Computed values

HSE gives BiTlF₆ [Fm3̄m, no. 225] ([001] axis strained uniaxially by +2.4%) a mass density of 4.988 g/cm3, a mean NN distance of 2.185 Å, a shortest bond length from F to its first coordination sphere of 2.157 Å, a maximum distance from F to its first-shell neighbors of 2.299 Å and an average transverse strain of -0.231 %.